First-principles data

crystal & space group & system & method & remark & E$_{f}$ [eV] \\
\hline
PdNi7Ge2Si6 & Pm & neutral Ge interstitial, 32-atom cell, from the pure elements & r2SCAN & - & 3.77 \\
MgRh4NiIn2 & P4/mmm & neutral Rh-on-Ni antisite, 32-atom cell, from the pure elements & PET-OMat-S (machine-learned potential) & - & 0.39 \\
MgGaAlO4 & C2/m & neutral Ga vacancy, 42-atom cell, from the pure elements & r2SCAN & - & 8.90 \\
scandium indium tungsten oxide (ScInW$_{2}$O$_{8}$) & P$\bar{3}$m1 & neutral O vacancy (VO) (1-fold site), 36-atom supercell, referenced to the pure elements & optB86b-vdW & doubtful: it includes the strain energy of another functional's geometry & 4.91 \\
Sr2Au2Al & Fdd2 & neutral Al-on-Au antisite, 30-atom cell, from the pure elements & SOGGA & doubtful: it includes the strain energy of another functional's geometry & 1.07 \\
orthorhombic SrGe$_{2}$ & - & neutral Sr vacancy (VSr) (11-fold site), in the germanium-rich limit, using a cell of 24 atoms & PBEsol & - & 2.22 \\
Sc3Ru2Au & P4/mmm & neutral C interstitial, 24-atom cell, from the pure elements & PET-OMat-S (machine-learned potential) & - & 0.49 \\
NbRuAu intermetallic & Cmcm & neutral Au vacancy (VAu), 36-atom supercell, referenced to the pure elements & r2SCAN+D3(BJ)-ATM & doubtful: it includes the strain energy of another functional's geometry & 1.02 \\
Sc$_{8}$C$_{3}$Se$_{3}$O & R$\bar{3}$m & neutral interstitial O (O$_\text{i}$), 30-atom supercell, referenced to the pure elements & SevenNet-l3i5 (machine-learned potential) & - & -5.26 \\
Y$_{5}$Rh$_{2}$Pt intermetallic & Fmmm & neutral Pt vacancy (VPt), 32-atom supercell, referenced to the pure elements & HSE06 & doubtful: it includes the strain energy of another functional's geometry & 3.68 \\
LaPO$_{4}$ & P6$_{2}$22 & neutral interstitial P (P$_\text{i}$), 36-atom supercell, referenced to the pure elements & PBEsol & - & 3.27 \\
barium silver fluoride (BaAgF$_{5}$) & P$\bar{1}$ & neutral F vacancy (VF) (site 3 of 5), 28-atom supercell, referenced to the pure elements & LDA & doubtful: it includes the strain energy of another functional's geometry & 2.07 \\
zirconium fluoride (ZrF$_{4}$) & - & neutral F vacancy (VF) in a sheet, in the zirconium-rich limit, using a cell of 40 atoms & HSE06 & doubtful: it includes the strain energy of another functional's geometry & 1.52 \\
sodium strontium ruthenium oxide (NaSr$_{3}$RuO$_{6}$) & R$\bar{3}$c & neutral Cu interstitial (Cu$_\text{i}$), 44-atom supercell, referenced to the pure elements & MACE-MPA-0 (machine-learned potential) & not the ground state & 2.06 \\
gold indium silicide (Au$_{4}$InSi) & P$\bar{1}$ & neutral Au vacancy (VAu) (site 3 of 4), 36-atom supercell, referenced to the pure elements & AM05 & doubtful: it includes the strain energy of another functional's geometry & 0.49 \\
Ga$_{4}$In$_{2}$PAs$_{5}$ & Cm & neutral As vacancy (VAs) (site 3 of 5), 36-atom supercell, referenced to the pure elements & r2SCAN+D3(BJ)-ATM & - & 3.92 \\
MgY2Cu2 & P4/mbm & neutral Y interstitial, 30-atom cell, from the pure elements & PET-OMat-S (machine-learned potential) & - & 1.91 \\
gallium aluminum antimonide (Ga$_{4}$Al$_{3}$Sb$_{7}$) & P1 & neutral Al antisite on the Ga site (AlGa) (site 2 of 2), 28-atom supercell, referenced to the pure elements & r2SCAN & - & -0.07 \\
HfGeSi2O8 & Immm & neutral Si-on-Hf antisite, 48-atom cell, from the pure elements & r2SCAN+rVV10 & doubtful: it includes the strain energy of another functional's geometry & 1.94 \\
Ni3In7 & Im-3m & neutral In vacancy (7-fold site), 40-atom cell, Ni-rich & r2SCAN & - & 0.89 \\
Nb3W & R-3m & neutral Nb vacancy, 32-atom cell, Nb-rich & PET-MAD-S 1.6 (machine-learned potential) & - & 2.99 \\
Mn$_{6}$B$_{2}$Si & Immm & neutral Si vacancy (VSi) (10-fold site), 36-atom supercell, referenced to the pure elements & PBEsol & doubtful: the cells may be in different spin or electronic states, so their differences needn't come from the stated change & 2.13 \\
SnPbSSe & P2/m & neutral Sn antisite on the S site (SnS), 32-atom supercell, referenced to the pure elements & LDA+SOC & doubtful: it includes the strain energy of another functional's geometry & 1.90 \\
cobalt aluminum silicide (CoAlSi) & P2$_{1}$/m & neutral Si antisite on the Co site (SiCo), 36-atom supercell, referenced to the pure elements & LDA & doubtful: it includes the strain energy of another functional's geometry & 2.17 \\
Ni5Cu3 & R-3m & neutral Ni vacancy (site 2 of 3), 32-atom cell, Ni-rich & PBEsol & - & 1.39 \\
HfPdCu intermetallic & P4/nmm & neutral Pd antisite on the Hf site (PdHf), 24-atom supercell, referenced to the pure elements & r2SCAN+D3(BJ)-ATM & doubtful: it includes the strain energy of another functional's geometry & 1.89 \\
Sn$_{3}$Ge$_{2}$Si$_{3}$ & P3m1 & neutral Si vacancy (VSi) (site 2 of 3), 32-atom supercell, referenced to the pure elements & r2SCAN+SOC & doubtful: it includes the strain energy of another functional's geometry & 1.33 \\
Sr$_{3}$NiAg intermetallic & P$\bar{1}$ & neutral B interstitial (B$_\text{i}$), 30-atom supercell, referenced to the pure elements & PBEsol & - & -0.02 \\
La2Pd4GaAs3 & P-4m2 & neutral B interstitial, 30-atom cell, from the pure elements & HSE06 & doubtful: it includes the strain energy of another functional's geometry & 2.42 \\
Ga$_{4}$B$_{3}$P$_{7}$ & Cm & neutral P vacancy (VP) (site 6 of 7), 42-atom supercell, referenced to the pure elements & PET-OMat-S (machine-learned potential) & - & 2.39 \\
Y$_{3}$VPd$_{12}$ intermetallic & P4/mmm & neutral Y vacancy (Vac$_\text{Y}$) (site 2 of 2), 32-atom supercell, referenced to the pure elements & PBEsol & - & 5.46 \\
SrNb$_{6}$Sn$_{6}$ intermetallic & P6/mmm & neutral Nb vacancy (VNb), 26-atom supercell, referenced to the pure elements & r2SCAN & - & 2.27 \\